DFT results

Crystal & System & Method & Remark & Result \\
\hline
gas-phase reaction Ir(guan)3 → Ir(guan)2 + guan & guan: N,N'-diisopropyl-2-dimethylamidoguanidinato & ωB97M-V//PBE0-D3(BJ) & not checked against measurements & bond-breaking enthalpy at 298 K 298.0 kJ/mol; Gibbs free energy of reaction at 298 K and 1 bar 214 kJ/mol; Gibbs free energy of reaction at 500 K and 1 bar 159 kJ/mol; Gibbs free energy of reaction at 700 K and 1 bar 104 kJ/mol \\
gas-phase reaction W(PF3)6 → W(PF3)5 + PF3 & - & ωB97M(2)//PBE0-D3(BJ) & this method missed its lab check & bond-breaking enthalpy at 298 K 216.9 kJ/mol \\